DFT results

1. the gas-phase reaction ZrCl3(O2CH) → ZrCl3 + O2CH: r2SCAN-D4//PBE0-D3(BJ) (remark: not checked against measurements) BDE_298 473.4 kJ/mol